First-principles data

We ran GGA-PBEsol on the (11-20) surface of ScAlO3 (R3c) (10.1 Å film) and found that its mean distance to the nearest neighbour is 1.897 Å, its distance between the film's outermost nuclei is 9.196 Å and its shortest distance between two atoms is 1.811 Å.